Task: estimate the LDA result for rutile HfO₂.
Answer: formation energy -4.0 eV atom⁻¹
In experiments on HfO2 (phase not stated), the formation enthalpy is -1147.7 kJ/mol, or -3.965 eV/atom.